| Formula | System | Method | Remark | C 1s BE (vs. E_vac of the adsorbate-free surface, one-point calibration to experiment) [eV] |
|---|---|---|---|---|
| a-HfO₂ with F coverage of 6.7 nm⁻² | C atom (bonded to 3 C and Ru; one of 2 alike) of intact adsorbed Ru(EtCp)2, adsorbed at an areal density of 0.84/nm² | HSE06 ΔSCF on r2SCAN+rVV10 geometries | its lab check passed, but had no case like this; one small patch, and a learned potential made the glass; the surface is metastable, as it has a lower form | 290.32 |